RuOs (Cmmm); PBE; magnetic moment 0.53 μB per atom
CrMnV₂O₈ (C2/m); SCAN; magnetic moment 0.58 μB per atom
Ba2FeWO6 (Fm-3m); r2SCAN; magnetic moment 0.40 μB per atom
cubic lanthanum iron oxide (Pm-3m), at 6 GPa; LAK (remark: doubtful); magnetic moment 0.95 μB per atom; vs experimental value: LaFeO3 (orthorhombic perovskite, Pnma) at ambient pressure: saturation moment per atom 0.0088 μB (single crystal, in a saturating field, weak ferromagnetic moment of canted antiferromagnet, bulk)
LaMn2Si2 (I4/mmm); PBEsol; magnetic moment 0.73 μB per atom; vs experimental value: saturation moment per atom 0.616 μB (ThCr2Si2 type, powder, 4.2 K, at 20 kOe, Faraday method)
CaRuO₂S (P4/mmm); PBE (remark: doubtful); magnetic moment 0.13 μB per atom
MgFeO₂ (R-3m), +1.6% biaxial strain in the (0001) plane; PBEsol; magnetic moment 1.00 μB per atom
Tl₂VCS (P-6m2); LDA; magnetic moment 0.00 μB per atom
Co₄Rh₃Al₇ (P3m1); PBE; magnetic moment 0.31 μB per atom
FeCo₃ (P4/mmm); AM05; magnetic moment 1.88 μB per atom
V₂Cr₃CP₃ (P6₃/mcm); PBE; magnetic moment 0.00 μB per atom
Ba₂TiVO₆ (P4/mmm); PBE+U; magnetic moment 0.10 μB per atom
BaPbV₂Se₆ (P-6m2); LAK; magnetic moment 0.20 μB per atom
cobalt monogermanide (Pm-3m); r2SCAN; magnetic moment 0.45 μB per atom
CsCrP₂Se₇ (C2); PBEsol; magnetic moment 0.27 μB per atom
CoPtPdNi (Cmmm), +1.5% uniaxial strain along [001], other dimensions held; WC; magnetic moment 0.80 μB per atom